| Crystal | Symmetry | Theory | Nearest-neighbour Nb–Se distance [Å] | Nearest-neighbour Nb–Br distance [Å] |
|---|---|---|---|---|
| trigonal Nb3SeBr7 | P3m1 | r2SCAN+rVV10 | 2.52 | 2.55 |